First-principles data

According to r2SCAN ΔSCF on r2SCAN+rVV10 geometries, a Mo atom (bonded to 4 N, and to 2 O of the surface) of intact adsorbed Mo(NMe2)4 on a-HfO2 (6.7 OH/nm²) (0.84 nm⁻² coverage) (remark: its lab check passed, but had no case like this; one small patch, and a learned potential made the glass; a lower magnetic state wasn't used; its calibration, in a metal, may not carry over; at best metastable, as a reacted form is lower; less sure for a transition metal in a compound) has a binding energy Eb of the molybdenum 3d5/2 level with respect to the vacuum level of the surface without adsorbates (calibrated to one measured line) of 233.48 eV.